Simulation summary

## the reaction MoHO2I* + H* → MoO2I* + H2* on Mo(110)
optB88-vdW//rev-vdW-DF2 results
remark: this method puts whole depositions too far uphill; a bond is so stretched that an adsorbate may be little more than its pieces
reaction energy at infinite separation of the adsorbed species: 0.72 eV

## bare m-HfO2(-111) surface, one impact of a neutral 25 eV He atom, incident along the normal, aimed at a point 0.1 Å from the highest Hf atom, on a line that passes 1.69 Å from O at the top and 0.10 Å from Hf 0.9 Å below the top, slab at 0 K, depths below the host's highest atom, negative above it
r2SCAN molecular dynamics results
remark: one trajectory, not a mean
ΔE_pot at 13.4 fs: 0.30 eV
ΔE_pot at 15.4 fs: 0.15 eV
ΔE_pot at 17.3 fs: 0.19 eV
ΔE_pot at 57.4 fs: 1.35 eV

## zinc-blende GaAs [F-43m], interstitial Ti, in its lowest form at each charge
DFT-HSE06 results
shift of the defect formation energy on -1.5% hydrostatic volume change, q = +1, Fermi level pinned at the valence band maximum: 86 meV
shift of the defect formation energy on +1.5% hydrostatic volume change, q = +1, Fermi level pinned at the valence band maximum: -81 meV
formation energy relative to the unstrained crystal at -2% biaxial strain in the (001) plane, most stable orientation, defect charge +1, Fermi energy at the valence band edge: 219 meV
formation energy relative to the unstrained crystal at +2% biaxial strain in the (001) plane, most stable orientation, defect charge +1, Fermi energy at the valence band edge: 19 meV
change in defect formation energy at -1% strain under uniaxial stress along [110] for charge state +1, most favorable orientation, Fermi level at the VBM: 91 meV
change in defect formation energy at +1% strain under uniaxial stress along [110] for charge state +1, most favorable orientation, Fermi level at the VBM: 2 meV

## gaseous ZnCpEt, name: (cyclopentadienyl)(ethyl)zinc
ωB97M-V//ωB97X-D3(BJ) results
C 2p contribution to the orbital from which the electron is removed in vertical ionisation: 95 %
r.m.s. radius of the orbital that loses an electron on vertical ionisation: 1.7 Å